Calculated properties

compound & space group & method & remark & result & experiment \\
\hline
CaCu$_{2}$Li$_{2}$P$_{2}$ & R$\bar{3}$m, no. 166 & HSE06 hybrid DFT & - & magnetic moment per atom 0.0 μ_B/atom & - \\
NaO$_{6}$Ta$_{4}$ & P4/mmm, no. 123 & r2SCAN+rVV10 & - & cell volume per atom 12 Å³ per atom & - \\
MgMnSeS & Pna21 & r2SCAN meta-GGA & - & largest site-resolved magnetic moment 4.18 μ_B; magnetization 0.00 T; energy of the lowest non-ferromagnetic order relative to the ferromagnetic state -82 meV per magnetic atom & - \\
LaY & Fd$\bar{3}$m, no. 227 & isotropic Eliashberg theory in PBEsol & - & superconducting critical temperature T$_{c}$ from the isotropic Eliashberg equations 6.3 K & LaY (phase not stated): superconducting temperature 1.7 K \\
InS & Pnma & r2SCAN+rVV10 & - & shear modulus 18.8 GPa; Young's modulus 47.1 GPa & - \\
LaSBr & Pnma & r2SCAN meta-GGA & - & cell volume per atom 27 Å³ per atom & - \\
Li$_{3}$Sn & R$\bar{3}$m, no. 166 & r2SCAN meta-GGA & - & bandwidth of hyperbolic dispersion 0.00 eV; chroma √(a*² + b*²) 12; L* colour parameter 67; red–green coordinate a* 0.00; b* -12; minimum ħω_p over polarizations 4.33 eV & - \\
SrPbBrCl3 & Pmn21 & HSE06 hybrid DFT & - & calculated min. direct gap 4.48 eV & - \\
Na3PO4 & Pnma & r2SCAN meta-GGA & without LO-TO splitting & highest-frequency Γ mode without LO–TO splitting 1090 cm-1 & - \\
LaOOsP & P4/nmm, no. 129 & r2SCAN meta-GGA & - & ρ 8.94 g cm⁻³; formation energy with respect to competing phases -99 meV per atom; density of states at the Fermi energy 0.19 per eV per atom & - \\
Cl$_{10}$NiSc$_{6}$ & P$\bar{1}$, no. 2 & HSE06 hybrid DFT & - & calculated min. direct gap 1.15 eV & - \\
AgCu$_{2}$S$_{4}$Ta & P$\bar{4}$2m, no. 111 & r2SCAN meta-GGA & - & ΔH$_{f}$ -0.7 eV atom⁻¹ & - \\
BaBiI & P4/nmm & r2SCAN+rVV10, from the optical spectrum & - & free-carrier plasma frequency ω$_{p}$ 4.70 eV & - \\
half-Heusler NiSbYb & - & r2SCAN meta-GGA & - & ρ 9.32 g cm⁻³; formation energy with respect to competing phases 52 meV per atom; crystal binding energy relative to isolated atoms 3.84 eV atom⁻¹; density of states at the Fermi energy 2.22 per eV per atom & - \\
H$_{3}$PdSr & Pm$\bar{3}$m, no. 221 & r2SCAN, from the optical spectrum & - & free-carrier plasma frequency ω$_{p}$ 5.57 eV & - \\
AuCaMg & Pnma, no. 62 & r2SCAN meta-GGA & - & ΔH$_{f}$ -0.7 eV atom⁻¹ & - \\
Au$_{2}$LaNaSb$_{2}$ & P$\bar{6}$m2, no. 187 & r2SCAN+rVV10 & - & ΔH$_{f}$ -0.7 eV atom⁻¹ & - \\
B20 AlPd & - & phonons alone in r2SCAN, at 300 K & - & r2SCAN electron mean free path at 300 K 15.2 nm & - \\
LiPdSnY & F$\bar{4}$3m, no. 216 & r2SCAN+rVV10, averaged at 300 K & - & ⟨m$_{h}$*⟩ 0.26 mₑ & - \\
MoP3 & Pnma & r2SCAN meta-GGA & - & r2SCAN full-QHA average linear CTE at 300 K 6.2 ppm/K; proportion of the positive part of the thermal expansion coefficient α at 300 K cancelled by phonons with Grüneisen parameter γ < 0, from the r2SCAN functional 0.0 % & - \\
Ca$_{3}$Ge$_{2}$Li$_{2}$Te$_{6}$ & R$\bar{3}$m, no. 166 & r2SCAN+rVV10 & - & ΔH$_{f}$ -1.1 eV atom⁻¹ & - \\
BrCs$_{3}$Ge$_{2}$Pt$_{2}$ & Pmmn, no. 59 & r2SCAN+rVV10 & - & ΔH$_{f}$ -0.8 eV atom⁻¹ & - \\
GeSSeSr & P2$_{1}$, no. 4 & r2SCAN+rVV10 & - & highest value of the Brillouin figure n⁷p²/(ρv) 23775 10⁻⁹ m² s/kg; pressure coefficient of the mean refractive index 68.87 10⁻³ per GPa; max. stress optical coefficient (SOC) 81.54 per TPa; highest AO figure of merit for longitudinal acoustic waves 615.51 10⁻¹⁵ s³/kg & - \\
Lu2InC & P63/mmc & r2SCAN meta-GGA & - & ρ 9.45 g cm⁻³; formation energy with respect to competing phases 19 meV per atom; crystal binding energy relative to isolated atoms 5.26 eV atom⁻¹; density of states at the Fermi energy 0.38 per eV per atom & - \\
Co$_{2}$O$_{6}$PtSr & C2/m, no. 12 & r2SCAN meta-GGA & - & magnetic moment per atom 0.0 μ_B/atom & - \\
CaO$_{2}$Sr & I4$_{1}$/amd, no. 141 & r2SCAN meta-GGA & - & m$_{e}$* 0.56 mₑ & - \\
Re$_{2}$Ti & I4/mmm, no. 139 & r2SCAN meta-GGA & - & 300 K resistivity of 8-nm-wide square nanowires calculated with the r²SCAN functional 21.0 uOhm cm & - \\
NaInTe & Cmcm & r2SCAN+rVV10 & - & ρ 4.69 g cm⁻³; formation energy with respect to competing phases 7 meV per atom; crystal binding energy relative to isolated atoms 2.80 eV atom⁻¹ & - \\
Nb$_{5}$V$_{8}$ & R3m, no. 160 & GGA-PBE & - & magnetic moment per atom 0.0 μ_B/atom & - \\
AsLaO$_{6}$Si & P312, no. 149 & r2SCAN meta-GGA & - & electronic dielectric constant 3.59; lowest zone-center optical phonon frequency 120 cm-1; ω$_{max}$(Γ) with LO–TO splitting 858 cm-1; average frequency of the IR-active modes 162 cm-1 & - \\
Bi$_{3}$I$_{2}$NaO$_{4}$ & Amm2, no. 38 & HSE06 hybrid DFT & - & calculated band gap 2.7 eV & - \\
full-Heusler Co$_{2}$SiV & - & r2SCAN meta-GGA & - & ρ 7.33 g cm⁻³; formation energy with respect to competing phases -59 meV per atom; crystal binding energy relative to isolated atoms 5.16 eV atom⁻¹; density of states at the Fermi energy 0.67 per eV per atom & - \\